DFT results

hybrid DFT (HSE06) run on m-ZrO2, defect pair of substitutional C on the O site and substitutional Sc on the Zr site, lowest formation energy configuration for each q (remark: the pair may not be bound; not checked against measurements) finished: change in charged-state formation energy at E_F = VBM, q = -3, hydrostatic ΔV/V = -1.5% = 199 meV, change in charged-state formation energy at E_F = VBM, q = -3, hydrostatic ΔV/V = +1.5% = -138 meV, E_form(ε_biax = -2%) − E_form(ε_biax = 0), (001) plane, q = -3, E_F = E_V = 564 meV, E_form(ε_biax = +2%) − E_form(ε_biax = 0), (001) plane, q = -3, E_F = E_V = -387 meV, ΔE_f (q = -3, E_F = E_VBM) at -1% strain under uniaxial stress along [100] = 171 meV, ΔE_f (q = -3, E_F = E_VBM) at +1% strain under uniaxial stress along [100] = -161 meV
hybrid DFT (HSE06) run on wurtzite GaN in P63mc, Mg on Ga's site next to Zn on Ga's site, in its lowest form at each charge (remark: the pair may not be bound; not checked against measurements) finished: change in charged-state formation energy at E_F = VBM, q = -2, hydrostatic ΔV/V = -1.5% = 106 meV, change in charged-state formation energy at E_F = VBM, q = -2, hydrostatic ΔV/V = +1.5% = -109 meV, E_form(ε_biax = -2%) − E_form(ε_biax = 0), (001) plane, q = -2, E_F = E_V = 96 meV, E_form(ε_biax = +2%) − E_form(ε_biax = 0), (001) plane, q = -2, E_F = E_V = -432 meV, formation enthalpy change of the defect in charge state -2 with uniaxial loading along [100] to -1% strain, preferred orientation, Fermi energy at the valence-band edge = -57 meV, formation enthalpy change of the defect in charge state -2 with uniaxial loading along [100] to +1% strain, preferred orientation, Fermi energy at the valence-band edge = -99 meV